TiMo (space group Cmmm, no. 65) / PBE / density of states within about 0.2 eV of the Fermi level 1.089 states/eV per atom / mean Fermi velocity 4.801 10⁵ m/s
TiVS4 (space group P2/m, no. 10), 2D form, 2 layers / LDA / density of states within about 0.2 eV of the Fermi level 0.597 states/eV per atom / largest spin moment on one atom 0.001 μB / spin polarisation near the Fermi level 5.99 %
SrPd2As2 (space group I4/mmm, no. 139), (100) facet, 8.7 Å film / r²SCAN / density of states within about 0.2 eV of the Fermi level 0.373 states/eV per atom
vacancy-ordered double perovskite Rb2WCl6, (111) facet, 5.7 Å film / r²SCAN+rVV10 / density of states within about 0.2 eV of the Fermi level 1.321 states/eV per atom
Pd (space group Fm-3m, no. 225) / LDA / density of states within about 0.2 eV of the Fermi level 2.265 states/eV per atom / mean Fermi velocity 2.822 10⁵ m/s
Pt2Mo-type VNi2 (space group Immm), (100) surface, 6.2 Å film / PBEsol / density of states within about 0.2 eV of the Fermi level 1.174 states/eV per atom
K, film, in (001) orientation,, about 8 Å thick, with Pb for the outermost K / PW91 (remark: doubtful) / density of states within about 0.2 eV of the Fermi level 1.305 states/eV per atom
CsCl-type LaZn (space group Pm-3m, no. 221), (110) facet, 10.6 Å film / PBE / density of states within about 0.2 eV of the Fermi level 1.040 states/eV per atom
AsNbS4 (space group Cm, no. 8) / PBEsol / density of states within about 0.2 eV of the Fermi level 0.179 states/eV per atom
Ru2PAs (space group Pmc21, no. 26), (010) facet, 6.5 Å film / PBEsol / density of states within about 0.2 eV of the Fermi level 0.582 states/eV per atom
Ta2ReRu (space group Fm-3m, no. 225), (110) facet, 6.8 Å film / PBE / density of states within about 0.2 eV of the Fermi level 0.805 states/eV per atom
ThCr2Si2-type SrCo2P2 (space group I4/mmm), (101) surface, 3.5 Å film / WC (remark: doubtful) / density of states within about 0.2 eV of the Fermi level 0.754 states/eV per atom / spin polarisation near the Fermi level -44.97 %